Relaxed structures from a DFT study of CH3CH2O adsorbed on Ru(0001) precovered with 2.0 CH2CHCHCH2 per nm²

They can include metastable forms and reference structures, such as a clean host or a free molecule. Learned potentials proposed many of the starting structures, and made any amorphous part.

A slab (C10H17ORu64), relaxed in rev-vdW-DF2 with the first 32 atoms held:
92
Lattice="10.8425 0 0 -5.4212 9.3898 0 0 0 25" pbc="T T F"
Ru 0 1.565 6
Ru 2.711 1.565 6
Ru 5.421 1.565 6
Ru 8.132 1.565 6
Ru -1.355 3.912 6
Ru 1.355 3.912 6
Ru 4.066 3.912 6
Ru 6.777 3.912 6
Ru -2.711 6.26 6
Ru 0 6.26 6
Ru 2.711 6.26 6
Ru 5.421 6.26 6
Ru -4.066 8.607 6
Ru -1.355 8.607 6
Ru 1.355 8.607 6
Ru 4.066 8.607 6
Ru 1.355 0.783 8.138
Ru 4.066 0.783 8.138
Ru 6.777 0.783 8.138
Ru 9.487 0.783 8.138
Ru 0 3.13 8.138
Ru 2.711 3.13 8.138
Ru 5.421 3.13 8.138
Ru 8.132 3.13 8.138
Ru -1.355 5.477 8.138
Ru 1.355 5.477 8.138
Ru 4.066 5.477 8.138
Ru 6.777 5.477 8.138
Ru -2.711 7.825 8.138
Ru 0 7.825 8.138
Ru 2.711 7.825 8.138
Ru 5.421 7.825 8.138
Ru 4.06 3.926 10.234
Ru 0.007 1.558 10.282
Ru 2.714 1.561 10.271
Ru 5.432 1.558 10.276
Ru 8.139 1.565 10.273
Ru -1.36 3.904 10.258
Ru 1.373 3.906 10.262
Ru 6.787 3.899 10.25
Ru 5.433 6.244 10.295
Ru -2.711 6.259 10.294
Ru 0.015 6.261 10.255
Ru 2.718 6.267 10.298
Ru -4.06 8.603 10.258
Ru -1.351 8.607 10.271
Ru 1.374 8.603 10.276
Ru 4.078 8.594 10.261
Ru 6.763 0.745 12.344
Ru 4.088 0.753 12.316
Ru 2.741 3.118 12.32
Ru 8.128 3.147 12.326
Ru 0.011 3.18 12.311
Ru -1.298 5.492 12.319
Ru 1.336 5.471 12.334
Ru 4.065 5.478 12.345
Ru -2.666 7.841 12.317
Ru 5.44 7.805 12.32
Ru -0.024 7.858 12.317
Ru 1.386 0.785 12.388
Ru 9.472 0.808 12.375
Ru 5.412 3.123 12.39
Ru 6.823 5.509 12.435
Ru 2.698 7.827 12.356
O 0.005 4.687 13.896
C 4.414 3.981 14.212
C 2.863 9.365 14.191
C 10.809 0.033 14.326
C 6.925 4.337 14.405
H 4.261 5.09 14.373
H 2.88 8.256 14.407
H 5.375 8.301 14.381
C 9.531 0.676 14.493
C 5.747 3.468 14.472
H 7.376 0.415 14.644
C 1.237 0.673 14.561
H 7.887 3.82 14.601
C 6.9 5.762 14.592
H 3.574 3.425 14.663
H -3.019 6.243 14.928
H 2.042 0.043 14.951
H 9.494 1.629 15.032
H 1.199 1.67 15.017
H 5.847 2.527 15.022
H 5.993 6.198 15.02
C 0.048 4.718 15.324
H 1.217 6.528 15.47
H -0.544 6.795 15.467
H 0.872 4.056 15.652
H -0.901 4.295 15.705
C 0.256 6.131 15.833
H 0.256 6.146 16.933

A slab (C10H17ORu64), relaxed in rev-vdW-DF2 with the first 32 atoms held:
92
Lattice="10.8425 0 0 -5.4212 9.3898 0 0 0 25" pbc="T T F"
Ru 0 1.565 6
Ru 2.711 1.565 6
Ru 5.421 1.565 6
Ru 8.132 1.565 6
Ru -1.355 3.912 6
Ru 1.355 3.912 6
Ru 4.066 3.912 6
Ru 6.777 3.912 6
Ru -2.711 6.26 6
Ru 0 6.26 6
Ru 2.711 6.26 6
Ru 5.421 6.26 6
Ru -4.066 8.607 6
Ru -1.355 8.607 6
Ru 1.355 8.607 6
Ru 4.066 8.607 6
Ru 1.355 0.783 8.138
Ru 4.066 0.783 8.138
Ru 6.777 0.783 8.138
Ru 9.487 0.783 8.138
Ru 0 3.13 8.138
Ru 2.711 3.13 8.138
Ru 5.421 3.13 8.138
Ru 8.132 3.13 8.138
Ru -1.355 5.477 8.138
Ru 1.355 5.477 8.138
Ru 4.066 5.477 8.138
Ru 6.777 5.477 8.138
Ru -2.711 7.825 8.138
Ru 0 7.825 8.138
Ru 2.711 7.825 8.138
Ru 5.421 7.825 8.138
Ru 0.006 1.548 10.241
Ru 2.716 1.562 10.268
Ru 5.424 1.556 10.27
Ru 8.144 1.558 10.275
Ru -1.357 3.91 10.257
Ru 1.359 3.903 10.281
Ru 4.063 3.899 10.275
Ru 6.782 3.904 10.278
Ru -0.002 6.247 10.261
Ru -2.699 6.262 10.266
Ru 2.721 6.256 10.255
Ru 5.419 6.266 10.265
Ru -4.057 8.59 10.272
Ru -1.349 8.608 10.293
Ru 1.363 8.605 10.26
Ru 4.083 8.601 10.299
Ru 1.387 0.763 12.322
Ru 4.089 0.775 12.321
Ru 6.757 0.8 12.317
Ru 9.45 0.792 12.342
Ru 5.429 3.103 12.349
Ru 8.147 3.09 12.348
Ru 4.073 5.436 12.333
Ru -1.366 5.485 12.308
Ru 1.36 5.52 12.321
Ru -2.673 7.84 12.335
Ru 0.014 7.811 12.35
Ru 2.684 7.823 12.323
Ru -0.014 3.148 12.363
Ru 2.722 3.116 12.385
Ru 6.791 5.465 12.362
Ru 5.419 7.845 12.401
O 1.375 7.027 13.891
C -1.262 2.293 14.189
C 5.425 4.786 14.153
H 1.269 1.199 14.347
C 1.271 2.328 14.301
H 9.571 1.189 14.415
H 4.424 5.253 14.392
C 0 2.976 14.483
C 2.548 2.959 14.543
C 6.594 5.591 14.488
C 6.537 7.03 14.495
H 5.431 3.749 14.554
C 5.343 7.818 14.573
H 8.687 2.746 14.659
H -3.351 7.538 14.715
H 3.339 2.311 14.936
H 4.428 7.325 14.92
H -0.022 3.928 15.023
H 2.509 3.947 15.02
H 7.449 5.114 14.977
H 5.468 8.821 14.99
C 1.372 7.04 15.319
H 2.367 8.95 15.497
H 0.586 9.046 15.481
H 2.237 6.442 15.668
H 0.447 6.536 15.658
C 1.444 8.46 15.846
H 1.436 8.461 16.947

A slab (C10H17ORu64), relaxed in rev-vdW-DF2 with the first 32 atoms held:
92
Lattice="10.8425 0 0 -5.4212 9.3898 0 0 0 25" pbc="T T F"
Ru 0 1.565 6
Ru 2.711 1.565 6
Ru 5.421 1.565 6
Ru 8.132 1.565 6
Ru -1.355 3.912 6
Ru 1.355 3.912 6
Ru 4.066 3.912 6
Ru 6.777 3.912 6
Ru -2.711 6.26 6
Ru 0 6.26 6
Ru 2.711 6.26 6
Ru 5.421 6.26 6
Ru -4.066 8.607 6
Ru -1.355 8.607 6
Ru 1.355 8.607 6
Ru 4.066 8.607 6
Ru 1.355 0.783 8.138
Ru 4.066 0.783 8.138
Ru 6.777 0.783 8.138
Ru 9.487 0.783 8.138
Ru 0 3.13 8.138
Ru 2.711 3.13 8.138
Ru 5.421 3.13 8.138
Ru 8.132 3.13 8.138
Ru -1.355 5.477 8.138
Ru 1.355 5.477 8.138
Ru 4.066 5.477 8.138
Ru 6.777 5.477 8.138
Ru -2.711 7.825 8.138
Ru 0 7.825 8.138
Ru 2.711 7.825 8.138
Ru 5.421 7.825 8.138
Ru 0.002 1.552 10.294
Ru 2.708 1.569 10.255
Ru 5.426 1.557 10.277
Ru 8.139 1.552 10.259
Ru -1.333 3.892 10.258
Ru 1.346 3.908 10.274
Ru 4.07 3.91 10.255
Ru 6.775 3.91 10.273
Ru 2.715 6.245 10.284
Ru -2.716 6.26 10.277
Ru 0.008 6.259 10.265
Ru 5.431 6.253 10.276
Ru -4.054 8.61 10.272
Ru -1.349 8.591 10.262
Ru 1.35 8.607 10.26
Ru 4.082 8.612 10.276
Ru 6.844 0.763 12.35
Ru 0.025 3.104 12.337
Ru 2.715 3.147 12.32
Ru 8.129 3.158 12.307
Ru 4.091 5.497 12.318
Ru 0.022 7.838 12.31
Ru 2.719 7.788 12.3
Ru 5.408 7.798 12.326
Ru 1.343 0.747 12.357
Ru 4.086 0.749 12.366
Ru 9.453 0.775 12.369
Ru 5.422 3.145 12.376
Ru -1.363 5.502 12.369
Ru 1.372 5.482 12.391
Ru 6.761 5.498 12.351
Ru -2.737 7.851 12.353
O 8.111 0.894 14.073
C 2.703 0.107 14.184
C -2.545 4.658 14.182
C 4.028 2.26 14.3
H 3.043 2.811 14.348
C -0.022 4.715 14.337
H 1.751 0.676 14.411
H -0.024 3.589 14.394
H 8.303 3.557 14.406
C 3.937 0.837 14.486
C 5.219 3.043 14.535
C -1.3 5.357 14.493
H 7.388 5.122 14.611
C 1.237 5.374 14.571
H 2.704 8.276 14.686
H -2.794 8.497 14.654
H 5.063 4.048 14.943
H 4.738 0.33 15.034
H 6.068 2.508 14.98
H 2.049 4.768 14.982
H -1.339 6.309 15.032
H 1.181 6.376 15.012
C 2.721 9.309 15.115
H 4.861 9.32 15.354
H 7.22 0.035 15.718
C 9.383 0.095 15.969
H 9.425 1.112 16.388
H 3.964 8.76 16.798

A slab (C10H17ORu64), relaxed in rev-vdW-DF2 with the first 32 atoms held:
92
Lattice="10.8425 0 0 -5.4212 9.3898 0 0 0 25" pbc="T T F"
Ru 0 1.565 6
Ru 2.711 1.565 6
Ru 5.421 1.565 6
Ru 8.132 1.565 6
Ru -1.355 3.912 6
Ru 1.355 3.912 6
Ru 4.066 3.912 6
Ru 6.777 3.912 6
Ru -2.711 6.26 6
Ru 0 6.26 6
Ru 2.711 6.26 6
Ru 5.421 6.26 6
Ru -4.066 8.607 6
Ru -1.355 8.607 6
Ru 1.355 8.607 6
Ru 4.066 8.607 6
Ru 1.355 0.783 8.138
Ru 4.066 0.783 8.138
Ru 6.777 0.783 8.138
Ru 9.487 0.783 8.138
Ru 0 3.13 8.138
Ru 2.711 3.13 8.138
Ru 5.421 3.13 8.138
Ru 8.132 3.13 8.138
Ru -1.355 5.477 8.138
Ru 1.355 5.477 8.138
Ru 4.066 5.477 8.138
Ru 6.777 5.477 8.138
Ru -2.711 7.825 8.138
Ru 0 7.825 8.138
Ru 2.711 7.825 8.138
Ru 5.421 7.825 8.138
Ru 0.013 6.254 10.24
Ru 5.431 6.263 10.23
Ru -0.003 1.568 10.271
Ru 2.728 1.566 10.274
Ru 5.423 1.56 10.26
Ru 8.139 1.555 10.256
Ru -1.351 3.908 10.275
Ru 1.356 3.909 10.29
Ru 4.066 3.908 10.283
Ru 6.778 3.916 10.276
Ru -2.709 6.247 10.281
Ru 2.711 6.253 10.283
Ru -4.067 8.618 10.278
Ru -1.34 8.607 10.255
Ru 1.357 8.609 10.265
Ru 4.074 8.599 10.285
Ru 9.498 0.736 12.338
Ru 1.345 0.785 12.303
Ru 6.778 0.789 12.334
Ru 5.406 3.099 12.334
Ru 2.727 3.154 12.324
Ru -1.343 5.487 12.33
Ru 1.372 5.475 12.339
Ru 4.072 5.486 12.349
Ru 6.751 5.507 12.33
Ru -2.729 7.839 12.329
Ru 2.707 7.847 12.307
Ru 4.021 0.796 12.412
Ru 0.023 3.124 12.391
Ru 8.117 3.155 12.37
Ru 0.032 7.821 12.4
Ru 5.427 7.835 12.351
O 5.434 6.261 13.858
C 6.943 2.313 14.16
C -0.165 6.463 14.171
H 9.422 1.179 14.346
C 9.463 2.309 14.301
H -1.127 5.882 14.335
H -2.425 8.011 14.321
C -1.465 8.624 14.291
H 6.933 1.203 14.38
C 8.203 2.982 14.485
C -0.248 7.877 14.511
C 3.804 0.637 14.576
H 6.038 2.781 14.595
C -0.088 2.899 14.557
H 0.687 5.918 14.617
H 2.814 0.963 14.908
H 0.689 2.214 14.911
H 8.182 3.922 15.047
H 4.626 1.121 15.116
H -0.084 3.861 15.081
H 0.55 8.334 15.105
C 5.436 6.248 15.293
H 3.288 6.316 15.493
H 4.079 7.917 15.485
H 5.528 5.195 15.615
H 6.335 6.798 15.627
C 4.17 6.878 15.838
H 4.188 6.875 16.939

A slab (C10H17ORu64), relaxed in rev-vdW-DF2 with the first 32 atoms held:
92
Lattice="10.8425 0 0 -5.4212 9.3898 0 0 0 25" pbc="T T F"
Ru 0 1.565 6
Ru 2.711 1.565 6
Ru 5.421 1.565 6
Ru 8.132 1.565 6
Ru -1.355 3.912 6
Ru 1.355 3.912 6
Ru 4.066 3.912 6
Ru 6.777 3.912 6
Ru -2.711 6.26 6
Ru 0 6.26 6
Ru 2.711 6.26 6
Ru 5.421 6.26 6
Ru -4.066 8.607 6
Ru -1.355 8.607 6
Ru 1.355 8.607 6
Ru 4.066 8.607 6
Ru 1.355 0.783 8.138
Ru 4.066 0.783 8.138
Ru 6.777 0.783 8.138
Ru 9.487 0.783 8.138
Ru 0 3.13 8.138
Ru 2.711 3.13 8.138
Ru 5.421 3.13 8.138
Ru 8.132 3.13 8.138
Ru -1.355 5.477 8.138
Ru 1.355 5.477 8.138
Ru 4.066 5.477 8.138
Ru 6.777 5.477 8.138
Ru -2.711 7.825 8.138
Ru 0 7.825 8.138
Ru 2.711 7.825 8.138
Ru 5.421 7.825 8.138
Ru 0.003 1.551 10.246
Ru -2.686 6.27 10.227
Ru 2.708 1.562 10.271
Ru 5.419 1.563 10.27
Ru 8.141 1.559 10.276
Ru -1.354 3.912 10.261
Ru 1.355 3.904 10.281
Ru 4.059 3.905 10.281
Ru 6.781 3.909 10.275
Ru -0.007 6.25 10.259
Ru 5.42 6.247 10.257
Ru 2.726 6.253 10.264
Ru -4.068 8.591 10.298
Ru -1.351 8.617 10.286
Ru 1.357 8.607 10.256
Ru 4.078 8.605 10.304
Ru 1.384 0.76 12.325
Ru 4.082 0.777 12.321
Ru 6.745 0.816 12.318
Ru 9.45 0.797 12.342
Ru 5.437 3.094 12.317
Ru 8.112 3.089 12.339
Ru -1.381 5.489 12.321
Ru 1.348 5.526 12.312
Ru 4.071 5.464 12.336
Ru -2.695 7.844 12.345
Ru 0.025 7.831 12.338
Ru 2.662 7.828 12.322
Ru 2.73 3.138 12.389
Ru -0.026 3.15 12.375
Ru 6.783 5.472 12.371
Ru 5.388 7.843 12.43
O 1.354 7.037 13.896
C -1.208 2.345 14.201
C -2.958 6.298 14.174
C 1.324 2.387 14.331
H 9.631 1.245 14.428
H 1.321 1.266 14.389
C 5.373 6.561 14.414
H -2.834 7.404 14.375
C 0.047 3.036 14.491
C 6.573 5.734 14.466
H 8.733 2.806 14.646
C 2.592 3.032 14.565
H -2.09 5.758 14.6
H 4.428 6.008 14.602
C 5.34 7.983 14.598
H 3.4 2.402 14.948
H 0.02 3.997 15.016
H 2.551 4.028 15.022
H 6.507 4.777 14.991
H 4.396 8.404 14.956
H -4.614 8.461 15.022
C 1.336 7.073 15.324
H 0.284 8.957 15.468
H 2.058 9.108 15.467
H 0.481 6.461 15.668
H 2.265 6.596 15.691
C 1.216 8.497 15.832
H 1.219 8.512 16.933
